DFT results

r²SCAN run on VCuRb2S4 (space group Fddd) finished: G = 11 GPa, elastic modulus (E) = 28 GPa
r2SCAN+rVV10 run on SrSHI (space group P6_3mc) finished: G = 8 GPa, elastic modulus (E) = 22 GPa
r2SCAN+U run on ferrous pyrophosphate (Fe2P2O7) (space group P2_1/c) finished: G = 53 GPa, elastic modulus (E) = 136 GPa
r2SCAN+rVV10 run on YTlS2 (space group R-3m) finished: G = 30 GPa, elastic modulus (E) = 76 GPa
r2SCAN+rVV10 run on CuBS2 (space group I-42d) finished: G = 70 GPa, elastic modulus (E) = 177 GPa
r²SCAN run on Tb2C2Te (space group C2/c) finished: G = 39 GPa, elastic modulus (E) = 100 GPa
r²SCAN run on Al9Sr5 (space group R-3m) finished: G = 35 GPa, elastic modulus (E) = 84 GPa
r²SCAN run on Cr2Nb2C3 (space group C2/m) finished: G = 152 GPa, elastic modulus (E) = 373 GPa
r2SCAN+U run on Mn5MgO8 (space group I-4m2) finished: G = 55 GPa, elastic modulus (E) = 146 GPa
r²SCAN run on In4Co2Zr4Sb (space group P2/m) finished: G = 57 GPa, elastic modulus (E) = 145 GPa
r²SCAN run on L21 FeRu2Si finished: G = 137 GPa, elastic modulus (E) = 352 GPa
r2SCAN+U run on Li3CuO3 (space group P42/mnm), no spin finished: G = 37.5 GPa, elastic modulus (E) = 98.3 GPa
r²SCAN run on tristrontium aluminate (Sr3Al2O6) (space group I4/mmm) finished: G = 76 GPa, elastic modulus (E) = 191 GPa
r²SCAN run on Ruddlesden-Popper Fe2Sr3O7 finished: G = 81 GPa, elastic modulus (E) = 205 GPa
r²SCAN run on IrNaF6 (space group R-3) finished: G = 8 GPa, elastic modulus (E) = 20 GPa
r²SCAN run on L12 Pt3Mn finished: G = 94 GPa, elastic modulus (E) = 247 GPa
r²SCAN run on Mn6Co5Ga (space group Pmmm) finished: G = 100 GPa, elastic modulus (E) = 246 GPa
r²SCAN run on GaZn2Nb (space group P4/mmm) finished: G = 89 GPa, elastic modulus (E) = 220 GPa
r²SCAN run on cristobalite-type boron arsenate finished: G = 47 GPa, elastic modulus (E) = 111 GPa
r²SCAN run on Ni2PrCaO6 (space group P2_1/m) finished: G = 76 GPa, elastic modulus (E) = 200 GPa
r²SCAN run on InBiS2 (space group P2_1/m) finished: G = 15 GPa, elastic modulus (E) = 41 GPa
r²SCAN run on HfTiSb (space group Pnma) finished: G = 60 GPa, elastic modulus (E) = 155 GPa
r²SCAN run on L12 Mn3Sb (space group Pm-3m) finished: G = 43 GPa, elastic modulus (E) = 106 GPa
r²SCAN run on CsVOF3 (space group Pbam) finished: G = 18 GPa, elastic modulus (E) = 46 GPa
r²SCAN run on GaCoFe (space group P-3m1) finished: G = 48 GPa, elastic modulus (E) = 131 GPa
r²SCAN run on Cu13Li3 (space group Amm2) finished: G = 44 GPa, elastic modulus (E) = 117 GPa
r²SCAN run on ReTiSi (space group P-62m) finished: G = 143 GPa, elastic modulus (E) = 358 GPa
r²SCAN run on LiSbS2 (space group C2/c) finished: G = 17 GPa, elastic modulus (E) = 43 GPa
r²SCAN run on ZnBe3Se4 (space group I-42m) finished: G = 48 GPa, elastic modulus (E) = 119 GPa
r²SCAN run on MoTi4C5 (space group R-3m) finished: G = 207 GPa, elastic modulus (E) = 499 GPa
r²SCAN run on Ga2AgTe3I (space group P1) finished: G = 13 GPa, elastic modulus (E) = 33 GPa
r²SCAN run on AlTa2HfC2 (space group P6_3/mmc) finished: G = 155 GPa, elastic modulus (E) = 375 GPa